DFT results

the Mo3RuCo2Si3(11-20) surface in P3m1, No. 156 (7.9 Å thin film) was studied in SOGGA (remark: doubtful: it includes the strain energy of another functional's geometry), where its surface energy equals 2.51 J/m2.
Within DFT-PBEsol, TaNb2W2Si10 in Fmmm is found to have an energy of formation of -0.51 eV/atom.
Sr3YPd4 in Cm was studied in optB88-vdW (remark: doubtful: it includes the strain energy of another functional's geometry), where its energy of formation equals -0.80 eV/atom.
Within DFT-PBEsol, the (100) surface of V7Si in I4/mmm (8.4 Å film) is found to have a density of states within about 0.2 eV of the Fermi level of 1.343 states/eV per atom.
Within DFT-r2SCAN, a substitutional In impurity at the B site in BaBiBS4 in P-1, No. 2 (1 out of 6) is found to have a mean distance from the doped site to its 3 nearest neighbours of 2.447 Å and a change in volume per atom of 1.219 %.
MnFe4Ni5 in P4/m was studied in MEAM (force field), where its volume equals 11.5 Å³/atom.
Within HSE12s, a neutral Sn vacancy in Rh6SnSb in Fm-3m (32-atom cell) is found to have a density of states within about 0.4 eV of the Fermi level of 0.578 states/eV per atom.
Sr2Ca3Ir2 in P-1 was studied in SOGGA11, where its density of states within about 0.4 eV of the Fermi level equals 0.495 states/eV per atom.
A slab cut parallel to the (101) plane of Rh5Zn (roughly 10 Å in thickness, a {331} face of the cubic parent, outermost rhodium substituted with platinum) was studied in DFT-HSE06, where its work function equals 4.91 eV.
Sc4Mo4B3C3 in P-1 was studied in r2SCAN+D3(BJ) (remark: doubtful: it includes the strain energy of another functional's geometry), where its energy of mixing from Sc2Mo2C3 and Sc2Mo2B3 in the C2/m structure equals 9.743 meV/atom.
ZrIr3B4 in P6_3/m, No. 176 was studied in HISS, where its density of states within about 0.4 eV of the Fermi level equals 0.200 states/eV per atom.
Within r2SCAN+SOC, a substitutional Ga impurity at the In site in SrLa2InN in P2/m, No. 10 (1 out of 6) is found to have a substitution energy of 0.49 eV.
the MgCo5Ga4(110) surface in P4/mmm, No. 123 (4.1 Å thin film) was studied in DFT-PBEsol, where its mean distance to the nearest neighbour equals 2.443 Å, its distance between the film's outermost nuclei equals 2.945 Å and its shortest distance between two atoms equals 2.333 Å.
the NiSbAs(100) surface in Pmn2_1, No. 31 (9.3 Å thin film) was studied in DFT-r2SCAN, where its density of states within about 0.2 eV of the Fermi level equals 0.429 states/eV per atom.
Within DFT-r2SCAN, the NiCu4Al2(010) surface in Cm, No. 8 (8.9 Å thin film) is found to have a density of states within about 0.2 eV of the Fermi level of 0.337 states/eV per atom.
Pt2AuAg3 in P-3m1, No. 164 was studied in DFT-r2SCAN, where its density of states within about 0.4 eV of the Fermi level equals 0.363 states/eV per atom.
A (100) film of Ti2Nb3Ru5 (about 13 Å thick ({211} on the underlying cubic axes)) was studied in DFT-r2SCAN, where its theoretical band gap equals 0.00 eV.
Y4RuIr in C2/c, No. 15 was studied in DFT-PBEsol, where its density of states within about 0.4 eV of the Fermi level equals 0.819 states/eV per atom.
Ti substituting for As in a sheet of InAsS3 (1 in 4) was studied in DFT-PBEsol (remark: doubtful: the moment doesn't fit the electron count, so bands are partly filled on this k-mesh), where its net spin moment of the cell equals 0.777 μB and its largest spin moment on one atom equals 0.427 μB.
Sb substituting for Mo (next to 3 S and 3 Se) in Mo2V2S5Se3 in P1 (1 in 4) was studied in PBEsol+DMFT, where its largest lasting moment of a d shell in the paramagnet equals 0.351 μB and its largest instantaneous moment of a d shell equals 1.847 μB.
Within DFT-r2SCAN, La substituting for W (12-fold site) in W in Pm-3n (6.25% La) is found to have a density of states within about 0.4 eV of the Fermi level of 0.639 states/eV per atom.
The (100) surface of SrPdCuGe2 in I-4m2 (6.5 Å film) was studied in HSE12, where its theoretical band gap equals 0.00 eV.
Within r2SCAN+D3(BJ)-ATM, a neutral vacancy on the Ir sublattice in TiIrO4 in Pmn2_1, No. 31 (48-atom host supercell) (remark: doubtful: the average over energy may be far from the value at the Fermi level itself, and can even change the other way) is found to have a density of states within about 0.4 eV of the Fermi level of 0.322 states/eV per atom.
Within HSEsol, a substitutional Sb impurity at the Ge site in Ge2SnTe4 in P-1, No. 2 (1 out of 10) is found to have a density of states within about 0.4 eV of the Fermi level of 0.324 states/eV per atom.